When the water-solvated [Bi(SO4)(OH)(H2O)5] complex (distorted pentagonal bipyramidal, singlet, ligand bound by 1 sulfuryl O; ligand, in any protonation state: sulfate) is calculated with B3LYP-D4/C-PCM with no outer waters, the Bi–O(sulfuryl) bond length is 2.361 Å, the Bi–O(hydroxide) bond distance is 2.144 Å, the shortest Bi–OH2 bond length is 2.467 Å and the longest Bi–OH2 bond length is 2.821 Å.